Computed values

Formula & Symmetry & System & Theory & Remark & Result \\
\hline
Sc$_{3}$GeTe$_{2}$ & C2/c, No. 15 & (010) face, thickness t = 12.0 Å & r2SCAN meta-GGA & - & average DOS within approximately ±0.2 eV of the Fermi level 0.630 states/eV per atom \\
Ga3As2Sb & P-4m2 & neutral As-on-Sb antisite, 24-atom cell, from the pure elements & WC & doubtful: it includes the strain energy of another functional's geometry & formation energy -0.54 eV \\
Sn$_{5}$SSe$_{4}$ & I4/mmm, No. 139 & - & HISS & doubtful: the gap is so narrow that the bands may be crossed or inverted & computed band-gap energy 0.09 eV \\
BaMgAl$_{2}$ & C2/m, No. 12 & - & HSE06 hybrid DFT & - & mean atomic volume 29.7 Å^3/atom \\
MnCoO$_{4}$ & Imma, No. 74 & (110) face, thickness t = 6.0 Å & r2SCAN meta-GGA & - & magnetic moment per atom 0.89 Bohr magnetons per atom \\
ZnIn$_{2}$SnO$_{6}$ & R3, No. 146 & $\mathrm{Ge_{Sn}}$, 1-in-7 replacement & DFT (PBEsol) & - & substitution energy E$_{sub}$ 0.00 eV \\
Cs$_{2}$Rb$_{2}$HgBi$_{2}$ & R$\bar{3}$m, No. 166 & - & HSE06 hybrid DFT & - & unit-cell parameter a 6.491 Å; c-axis length 32.29 Å; mass density 4.462 g/cm^3; average nearest-neighbour interatomic distance 3.424 Å; minimum nearest-neighbour distance 2.753 Å \\
RbPO2H2 & Pnma & Se substituting for O, 1 in 16 & r2SCAN meta-GGA & - & average distance from the dopant site to its nearest neighbor 2.121 Å; relative variation of the volume per atom 4.499 % \\
HfTaGaC & P$\bar{3}$m1, No. 164 & - & DFT (PBEsol) & - & mean atomic volume 14.9 Å^3/atom \\
TiMo & Pmmn, No. 59 & (010) face, thickness t = 4.7 Å & WC & doubtful: it includes the strain energy of another functional's geometry & γ$_{surf}$ 2.81 J/m² \\
HfTa$_{4}$C$_{4}$ & I4/m, No. 87 & - & DFT (PBEsol) & - & E$_{form}$ -0.74 eV/atom \\
Y$_{6}$As$_{2}$PTe$_{3}$ & P$\bar{1}$, No. 2 & $\mathrm{Cl_{Te}}$ (site 2 of 2), 1-in-9 replacement & HSE06 hybrid DFT & - & substitution energy E$_{sub}$ 0.32 eV \\